Calculated properties

Q: What does hybrid DFT (HSE06) give for the (100) surface of HfO2 (C2/m) (5.2 Å film)?
A: The CBM depth below vacuum is 2.7 eV.
Experimentally, HfO2 (phase not stated) has an electron affinity of 2.7 eV.